V₈Cr (I4/mmm, No. 139) was studied in r²SCAN, where its worst-axis resistivity scaling figure of merit ρ0 × λ equals 10.5 ×10⁻¹⁶ Ω m².
Within r2SCAN+U+rVV10, TlSrTiBr₆ (Cc, No. 9) is found to have a Br 4p-band center vs. VBM (occupied states) of -2.47 eV.
Ni₃OF₅ (P1, No. 1) was studied in r2SCAN+U, where its number of 3d electrons per nickel atom in filled states equals 8.1, its Ni 3d-band center vs. VBM (occupied states) equals -2.39 eV, its number of 2p electrons per oxygen atom in filled states equals 4.8, its O 2p-band center vs. VBM (occupied states) equals -3.00 eV, its number of 2p electrons per fluorine atom in filled states equals 5.7 and its F 2p-band center vs. VBM (occupied states) equals -3.76 eV.
Within r²SCAN, Au₅In₂Ga (P1, No. 1) is found to have a stiffness coefficient c11 of 119 GPa, a stiffness coefficient c12 of 62.4 GPa, a stiffness coefficient c13 of 87.8 GPa, a stiffness coefficient c22 of 96.8 GPa, a stiffness coefficient c23 of 76.8 GPa and a stiffness coefficient c33 of 154 GPa.
Hf₃Al₂N (P4₁32, No. 213) was studied in r²SCAN, where its number of 5d electrons per hafnium atom in filled states equals 2.9, its DOS-weighted average of E − EF over occupied Hf 5d states equals -2.21 eV, its number of 3p electrons per aluminum atom in filled states equals 2.3, its DOS-weighted average of E − EF over occupied Al 3p states equals -2.98 eV, its number of 2p electrons per nitrogen atom in filled states equals 4.1 and its DOS-weighted average of E − EF over occupied N 2p states equals -4.66 eV.
BaCaAu₂Ge₂ (P-3m1, No. 164) was studied in r²SCAN, where its mean Bader basin volume V_Bader of Ba equals 28.0 Å^3, its mean Bader basin volume V_Bader of Ca equals 12.6 Å^3, its mean Bader basin volume V_Bader of Au equals 28.4 Å^3 and its mean Bader basin volume V_Bader of Ge equals 23.9 Å^3.
Within r2SCAN+rVV10, SrPr2Se4 (I-42d) is found to have an E_f of -2.28 eV atom⁻¹.
FePt₅ (P4/mmm, No. 123) was studied in r²SCAN, where its spontaneous magnetization equals 0.61 T and its Fermi-level spin polarization equals -19 %.